crystal, system, theory, remark, result
"fluorinated wurtzite ZnO(10-10), with 11.9 F per nm²", "ligand transfer F* + Al(C2H5)3 → C2H5* + AlF(C2H5)2, which hands C2H5 to a top Zn atom (originally bonded to 4 F and 1 O), 1.34 nm² cell", r2SCAN+rVV10, "the surface is metastable, as it has a lower form", Bader charge of the reacting F atom at the transition state -0.88 e; Bader charge of the reacting Al atom at the transition state 2.38 e; Bader charge of the reacting C atom at the transition state -0.35 e
Mo(110) with a terrace F coverage of 0.9 nm⁻², "etch step *MoO2 + *F → MoO2F(g) (the Mo is an adatom, and takes F from the terrace), 1.12 nm² supercell", r2SCAN+rVV10, -, Bader charge of the reacting F atom at the transition state -0.74 e